With DFT (LDA), we obtain for AlPSnS (space group P3m1, #156) (remark: without LO-TO splitting) a top optical phonon of 389 cm⁻¹.
With DFT-PBEsol, we obtain for Co4Al3Si (space group R3, #146) (remark: without LO-TO splitting) a top optical phonon of 429 cm⁻¹.
Calculations on HfTiNbGe (space group P4mm) with PET-MAD-S 1.6 (machine-learned potential) yield an energy of formation of -0.4 eV per atom.
Calculations on C8H18As2O4 (space group C2/m, #12) (at p = 4 GPa) with r²SCAN+D3(BJ) yield a volume of 8 Å³ per atom.
Calculations on CoRu2Pd (space group P4/mmm, #123) with DFT-PBEsol yield a density of 11.89 g/cm³, a mean distance to the nearest neighbour of 2.553 Å, a lattice constant a of 2.620 Å, a lattice constant c of 7.472 Å and a mean distance from the Ru site to its 12 nearest neighbours of 2.629 Å.
With DFT-r2SCAN, we obtain for SnHg4SeTe4 (space group Imm2, #44) a hole mass (harmonic mean over directions) of 1.544 m_e.
With DFT-PBEsol, we obtain for ScPd2Ga (space group Cmcm, #63) a density of 8.431 g/cm³, a mean distance to the nearest neighbour of 2.612 Å, a lattice constant a of 3.367 Å, a lattice constant b of 10.52 Å, a lattice constant c of 7.283 Å and a mean distance from the Pd site to its 9 nearest neighbours of 2.766 Å.
With DFT-r2SCAN, we obtain for ordered InP0.25As0.25Sb0.5 (space group C2, #5) a density of 5.436 g/cm³ and a mean distance to the nearest neighbour of 2.651 Å.